Calculated properties

A sheet of SnCdSSe (+0.8% biaxial strain in its plane) was studied in SCAN (remark: doubtful), where its electron affinity equals 3.5 eV.
A sheet of PbO was studied in GGA-PBE, where its electron affinity equals 2.1 eV.
Within GGA-PBE, a sheet of InBr is found to have an electron affinity of 2.6 eV.
A two-dimensional crystal of ordered In$_{0.5}$Ga$_{0.5}$Se was studied in HSE06@PBE (remark: doubtful), where its electron affinity equals 3.8 eV.
A sheet of NiCl2 was studied in GGA-PBE, where its electron affinity equals 5.4 eV.
Within GGA-PBEsol, a sheet of VPO3 (remark: doubtful) is found to have an electron affinity of 4.8 eV.
Within GGA-PBEsol, a two-dimensional crystal of ordered W$_{0.5}$Mo$_{0.5}$S$_{2}$ (isotropic in-plane strain of +0.75%) is found to have an electron affinity of 4.1 eV.
A two-dimensional crystal of ordered GaSe$_{0.5}$S$_{0.5}$ (ε = +2% along the shortest lattice translation, zero transverse strain) was studied in PW91 (remark: doubtful), where its electron affinity equals 4.1 eV.
Within r²SCAN, a two-dimensional crystal of GeBi$_{2}$Te$_{4}$ is found to have an electron affinity of 4.1 eV.
A sheet of NaBiCl4 was studied in GGA-PBEsol, where its electron affinity equals 4.7 eV.
Within GGA-PBE, a two-dimensional crystal of Sn$_{3}$PbO$_{4}$ (remark: doubtful) is found to have an electron affinity of 2.6 eV.
A sheet of WMoSe3Te (-0.75% uniaxial strain along a shortest lattice vector) was studied in GGA-PBEsol (remark: doubtful), where its electron affinity equals 4.0 eV.
Within GGA-PBE, a two-dimensional crystal of germanium(II) sulfide is found to have an electron affinity of 3.3 eV.
Within GGA-PBEsol, a two-dimensional crystal of GeInSbTe$_{4}$ (remark: doubtful) is found to have an electron affinity of 4.9 eV.
A two-dimensional crystal of BiSb$_{3}$Se$_{4}$Te$_{2}$ (isotropic in-plane strain of +1.6%) was studied in GGA-PBE, where its electron affinity equals 5.0 eV.
A two-dimensional crystal of BiSbTe$_{3}$ was studied in GGA-PBEsol, where its electron affinity equals 4.4 eV.